With r2SCAN-L, we obtain for a gold substitutional on tin (AuSn) in RbSn2Cl5 (Fmmm) (1 in 8) (remark: doubtful: it includes the strain energy of another functional's geometry) an energy of substitution of 2.5 eV. With PBEsol, we obtain for a gallium substitutional on aluminum (GaAl) in Fe2Al3Si (Fd-3m) (1 in 12) an energy of substitution of 0.4 eV. Calculations on a calcium substitutional on lanthanum (CaLa) in BaLaCuSe3 (Pnma) (1 in 8) with r2SCAN yield an energy of substitution of 1.7 eV. With r2SCAN-L, we obtain for a tellurium substitutional on sulfur (TeS) in CdHg2S2Se (Cmc21) (1 in 12) (remark: doubtful: it includes the strain energy of another functional's geometry) an energy of substitution of 0.4 eV. Calculations on Fe substituting for Ga (next to 6 Ga and 6 Ti) in Ti3TaGa2N2 (P3m1) (1 in 8) with r2SCAN yield an energy of substitution of 1.3 eV. Calculations on a mercury substitutional on copper (HgCu) in Cu2InGaS4 (I-42m) (1 in 8) with PET-MAD-S 1.6 (machine-learned potential) yield an energy of substitution of 1.4 eV. Calculations on a manganese substitutional on molybdenum (Mn_Mo) in ordered V3W0.5Mo0.5 (Amm2) (1 in 4) with r2SCAN yield an energy of substitution of 0.2 eV. With PBEsol, we obtain for Bi substituting for Te in a sheet of Ga2S2Te (1 in 12) an energy of substitution of 0.0 eV. Calculations on an aluminum substitutional on silicon (AlSi) (next to 1 Fe, 7 Hf and 1 Si) in Hf2FeSi2 (C2/m) (1 in 12) with r2SCAN yield an energy of substitution of 1.1 eV. Calculations on a fluorine substitutional on boron (FB) (site 2 of 6) in Na3B20 (P2/m) (1 in 40) with r2SCAN yield an energy of substitution of 0.7 eV. With MACE-MPA-0 (machine-learned potential), we obtain for an antimony substitutional on bismuth (SbBi) in Pd3Bi2S2 (I213) (1 in 8) an energy of substitution of 0.0 eV. With PET-MAD-S 1.6 (machine-learned potential), we obtain for a germanium substitutional on tin (GeSn) (site 2 of 2) in CdSn3Se4 (P4/mmm) (1 in 12) (remark: doubtful: the cells may differ in a second way, such as a distortion that only some of them made, so their differences needn't come from the stated change) an energy of substitution of 0.4 eV.